Simulation summary

r²SCAN run on interstitial O at the coincidence interface of tetragonal MoSi2(110) with O-terminated α-quartz SiO2(0001), one solute per 1.59 nm² of interface, lattice-matched at 9:7 surface cells with a 19° twist, mismatch strain of 4.4% and 4% taken up by SiO2 (remark: this method missed its lab check; an idealized interface, with no sites tried inside the SiO2; the partner has distorted; the fracture surfaces are metastable; the conductor would break within itself first; the bare oxygen-rich face may have a lower form) finished: Rice-Wang ΔW_sep per solute, solute retained on the cleaved MoSi2 surface (< 0 embrittling) = 0.15 eV, shift in the work of separation per unit interface area due to segregation, for cleavage leaving the solute on MoSi2 = 0.02 J m⁻²
PBEsol on rescaled r2SCAN geometries run on an extra C atom in amorphous TaN, in one cell, at the highest saddle of the easiest endless path, with nearby atoms N 1.37, Ta 2.04, Ta 2.26, Ta 2.27 Å away, without zero-point energy (remark: not checked against measurements; a most stable site has a host atom moved to another place, and a lower one may have been missed; an unconverged hop may be higher; for H in metallic glasses such barriers are mostly above the measured ones; a learned potential made the glass) finished: activation barrier for diffusion = 4.28 eV
HSE06 run on C-type Y2O3, germanium at the yttrium position complexed with nitrogen at the oxygen position, charge +3, spin 1/2, on the Y site with 6 O at a mean 2.28 Å, about C1 symmetry, nucleus: O with 1 N at 1.35 Å and 3 Y at 2.42 to 2.69 Å, 1.35 Å from the atom with the most spin finished: ¹⁷O A-tensor eigenvalue of smallest magnitude = 16.6 MHz, oxygen-17 hyperfine interaction tensor eigenvalue with the middle absolute value = 19.8 MHz, ¹⁷O principal hyperfine coupling constant (largest in magnitude) = -107 MHz, core contribution to the ¹⁷O Fermi contact term = 33.4 MHz
rev-vdW-DF2 on r2SCAN+rVV10 geometries run on Al2SiO5 in non-crystalline form, reaction Al-O + HBr → Al-Br + H-O of one molecule with one Al-O bond, lowest-lying among such bonds considered (remark: the same calculation in r2SCAN+rVV10 missed its lab check on reaction energies; a learned potential made the glass; the search is unsure in glasses with a metal) finished: reaction energy relative to the gas-phase molecule and the pristine glass (negative = exothermic) = -0.63 eV
PBEsol ΔSCF on r2SCAN+rVV10 geometries run on bare, unpassivated (101) surface of the anatase polymorph of TiO2, Cl atom (bonded to Al, and to Ti of the surface; one of 2 alike) of intact adsorbed AlCl3, adsorbed at an areal density of 0.86/nm² (remark: its lab check passed, but had no case like this) finished: E_B(Cl 2p3/2) (adsorbate-free surface E_vac = 0, calibrated to one experimental line) = 204.45 eV
RPBE on r2SCAN+rVV10 geometries run on one lead atom on free-standing monolayer 1H-WSe2 with a vacancy of one tungsten and three of its selenium neighbours (cut from the upper face) (remark: the same calculation in r2SCAN+rVV10 missed its lab check) finished: binding strength at the deepest site, measured from the isolated atom (positive if bound) = 2.29 eV, energy of the transition state for crossing the sheet, with the free atom as zero = -1.07 eV, lowest-energy-site energy with respect to an adatom on the pristine monolayer = -1.87 eV, energy at the through-sheet saddle point with respect to an adatom on the defect-free sheet = -0.64 eV
ωB97M-V/C-PCM//B3LYP-D4 run on the aqueous cleavage of the Ga-N bond of Ga(OH)2(H2O)-NHGa(OH)2(H2O) (a cluster model of GaN) by F⁻, 3 further explicit waters, etchant at 1 mol/L, a path on which the metal first binds the new group (remark: this method missed its lab check; includes the metal's uptake of water; the metal may hold too few waters; forms with a further bridge, which can be much lower, were left out) finished: Gibbs free energy change at 25 °C from the separated reactants to transition state 1 (Ga-F bond-forming step) = 8.2 kJ/mol
r²SCAN run on CoSi2 [Fm-3m], vacancy-mediated migration of cadmium, occupying the Si lattice site, associated with a missing Si atom (remark: this method missed its lab check; a structure wasn't relaxed in its final electronic state) finished: Q at fixed vacancy concentration = 0.86 eV
r2SCAN+rVV10 run on a single Co adatom on Cu(111) with Zr in a quarter of its top layer (remark: functionals disagree on its spin; the added element's arrangement is assumed) finished: nearest Cu neighbor distance in the transition-state geometry of the most favorable hop = 2.27 angstrom, height h at the TS of the most favorable hop, above the top atom of the clean surface = 1.43 angstrom, net Bader charge at the saddle point of the lowest-energy hopping path = -0.35 e, magnitude of the adatom's Hirshfeld spin moment at the transition state of the lowest-barrier hop = 1.88 μB
r2SCAN+rVV10//rev-vdW-DF2 run on reaction of adsorbed Al(CH3)3 with adsorbed MoCl5 to form adsorbed Al(CH3)3Cl and MoCl4 on Mo(111) (remark: this method puts whole depositions too far uphill) finished: reaction energy for separately adsorbed reactants and products = 1.16 eV
HSE06 on r2SCAN geometries run on a-GaZnO (Ga:Zn = 5:1), Ga atom (bonded to 5 O; 3.61 Å from the defect) at interstitial H (charge -1; as H on metal; nearest metals Ga at 1.6 Å, Ga at 2.3 Å, Ga at 2.6 Å, Ga at 3.0 Å and Ga at 3.2 Å) (remark: such values missed their lab check; a learned potential made the glass; usually not the lowest form at this charge) finished: C_Q (e²qQ/h) of ⁷¹Ga = 15.0 MHz
PBE0-D3(BJ)/SMD//B3LYP-D4 with no outer waters run on aqueous conversion of [Mn(C3H2O4)(OH)(H2O)3]⁻ (trigonal bipyramidal, sextet, ligand bound by 1 carboxyl O) to [Mn(C3H2O4)(OH)(H2O)]⁻ (tetrahedral, sextet, ligand bound by 2 carboxyl O), balanced by liquid water; ligand, in any protonation state: malonate (remark: not checked against measurements) finished: standard Gibbs energy change at 25 °C = -16.1 kJ/mol
DD-r2SCAN run on zinc-blende GaAs [F-43m], Pd on Ga's site, net spin 2 μB at charge +1 and 3 μB at charge 0 (remark: the spin is unsure; such barriers missed their lab check, and real ones can be far lower) finished: non-radiative hole-capture barrier by Marcus theory, starting from charge state 0 = 0.02 eV
HISS run on InP, phosphorus self-interstitial, M_tot = 0 μ_B at q = +1, M_tot = 1 μ_B at q = 0 (remark: a lower electronic state was found; other motions may carry the capture; one vibration describes it poorly; from an extrapolated curve; such barriers missed their lab check, and real ones can be far lower) finished: non-radiative hole-capture barrier by Marcus theory, starting from charge state 0 = 0.00 eV
B2GP-PLYP-D3(BJ)//ωB97X-D3(BJ) run on gas-phase dissociation Hf(SiH3)(NMe2)3 → Hf(SiH3)(NMe2)2 + NMe2 (remark: not checked against measurements) finished: ΔE_diss(0 K) = 4.52 eV
r2SCAN + T-matrix and Boltzmann transport run on AlSb [F-43m], interstitial Fe, neutral, 2 unpaired electrons, 1e20 defects/cm³ (remark: this method missed its lab check; leaves out scattering by the defect's spin or reorientation) finished: κ_L (300 K, massless defect, IFC perturbation only) = 41.1 W/m·K
PBEsol at r2SCAN's lattice run on AlN, zirconium at the aluminum position complexed with interstitial hydrogen, Cs geometry, charge q = -1 finished: interatomic distance d_H–Al from the defect H, averaged over 2 adjacent Al atoms = 1.786 angstrom
r2SCAN molecular dynamics run on 4H-SiC(0001), with one H on each top Si atom, one impact of a neutral 25 eV Ar atom, incident along the normal, aimed at a point 0.1 Å from the highest Si atom, on a line that passes 0.10 Å from H 1.5 Å above the top and 0.10 Å from Si at the top, slab at 0 K, depths below the host's highest atom, negative above it (remark: one trajectory, not a mean) finished: increase in potential energy at t = 217.5 fs = 9.66 eV, increase in potential energy at t = 257.5 fs = 10.30 eV
rev-vdW-DF2 run on SiH2I2* → SiH2I* + I* over Si-terminated tetragonal MoSi2(112) in the presence of 2.4 (CH3)3CN per nm², slab area 1.65 × 10⁻¹⁴ cm² per cell (remark: this method missed its lab check on clean surfaces' barriers; the clean surface's cell may differ in width) finished: difference in gas-referenced transition-state energy between the covered and clean surfaces (covered − clean) = 0.51 eV
PBEsol on HSE06 geometries run on BN [F-43m], B on N's site, charge +3, spin 1/2, about C1 symmetry, nucleus: N with 5 B at 1.58 to 1.71 Å, 1.7 Å from the atom with the most spin (remark: this charge is never the stable one) finished: ¹⁴N isotropic hyperfine coupling constant = 5.76 MHz, dipolar hyperfine coupling T of ¹⁴N (A∥ = A_iso + 2T) = 1.83 MHz, quadrupolar coupling constant C_Q for nitrogen-14 = 2.15 MHz, site spin magnetisation (Voronoi-cell integration) = 0.028 electrons
HSE06 ΔSCF on r2SCAN+rVV10 geometries run on clean β-Si3N4(0001) surface, surface Si atom (bonded to 3 N, and to O of the adsorbate; 0.3 Å below the adsorbate-free surface's top heavy atom; Si-N 1.61 to 1.80 Å, Si-adsorbate O 1.71 Å) beside intact adsorbed CoCp(CO)2, adsorbed at an areal density of 0.67/nm² (remark: its lab check passed, but had no case like this; the surface is metastable, as it has a lower form) finished: E_B(Si 2p3/2) (adsorbate-free surface E_vac = 0, calibrated to one experimental line) = 106.81 eV, Si 2p3/2 CLS relative to the substrate component = 0.00 eV
rev-vdW-DF2 run on amorphous InGaZnO4 with 6.9 OH per nm², band of the O-H stretch of hydrogen-bonded OH bonded to Ga (one mode per cell) at the reacting site before the step O-HfCl3* + H2O → O-HfCl2(OH)* + HCl (earlier: HfCl4 binds at O-H and loses Cl as HCl), 1.2 nm² cell (remark: not checked against measurements; one small patch, and a learned potential made the glass; other bonds also changed, which the equation doesn't show) finished: IR intensity per cell with the field normal to the surface = 0.5 km/mol
PBEsol run on antipolar orthorhombic Pbca HfO2 with a gadolinium cation fraction of 6.25% and a compensating oxygen-vacancy concentration of 1.56% of O sites, Hf30Gd2O63 SQS supercell, one configuration, matched to the polar phase's (001) plane at +2% biaxial strain, own lowest-energy orientation (remark: not checked against measurements) finished: smallest of the three pseudocubic lattice parameters = 4.950 angstrom, intermediate pseudocubic lattice constant = 5.137 angstrom, longest edge of the pseudocubic cell = 5.352 angstrom
DLPNO-CCSD(T)/CBS//B3LYP-D4 plus ωB97M-V/SMD solvation run on aqueous cleavage of the Si-Si bond of SiH2-SiH2 in the ring SiH2(SiH2)4 (a cluster model of amorphous silicon) by HF, 3 extra explicit H2O, [etchant] = 1 M, direct route, no adduct (remark: this method missed its lab check; the change with temperature is unreliable) finished: per-bond log10 TST rate (rate in s⁻¹) for 1 M etchant at T = 80 °C = -6.3